First-principles data

formula	symmetry	theory	lowest optical phonon at the zone centre (negative if imaginary) [cm⁻¹]
Pd5Cu2Sb	I4/mmm	PET-OMat-S (machine-learned potential)	93.69
Sc2InS	R-3m	PET-MAD-S 1.6 (machine-learned potential)	107.4